{"compound": "FeSi-type osmium monosilicide", "method": "r2SCAN+rVV10", "computed band gap [eV]": 0.62, "experiment": "band gap = 0.34 eV (cubic FeSi type, 300 K)"}
{"compound": "GaCd3Sr2", "space_group": "Cm", "method": "r²SCAN", "computed band gap [eV]": 0.00}
{"compound": "MgCu2SiSe3S", "space_group": "Pmn21", "method": "HSE", "computed band gap [eV]": 2.42}
{"compound": "Bi32Ca15SrO64", "space_group": "C2/m", "method": "HSE", "computed band gap [eV]": 2.86}